DFT results

F_O in a stack of (001)-oriented m-HfO2 between (001)-oriented Ti3AlC electrodes, in monoclinic HfO2, 5.4 Å from the outermost electrode layer at interface 1, site with 3 Hf nearest neighbours, areal density 7.5×10¹³ cm⁻²
functional: DFT (r2SCAN)
remark: one site in one model; the charge is unsure
q at E_F of the electrode: 1 e